Calculations on Ni replacing Pd in LaPd2Al3 (space group #191) (substitution level 1/12) with DFT-PBEsol yield a ΔE_sub of 0.83 eV.